First-principles data

crystal  symmetry  system  method  lattice constant a [Å]  lattice constant b [Å]  lattice constant c [Å]  density [g/cm³]  mean distance to the nearest neighbour [Å]  shortest distance from O to its first shell of neighbours [Å]  experimental value
monoclinic CaNb2O6 (calcium metaniobate)  C2/m  +1% biaxial strain in the (001) plane  r2SCAN  10.09  3.854  7.200  4.267  1.917  1.804  unstrained CaNb2O6 (orthorhombic, Pbcn): density 4.78 g/cm³ (single crystal, X-ray density, X-ray diffraction)